## Hf₂Ir intermetallic (I4/mmm), (001) surface, t_film = 20.8 Å
LDA results
calculated bandgap: 0.00 eV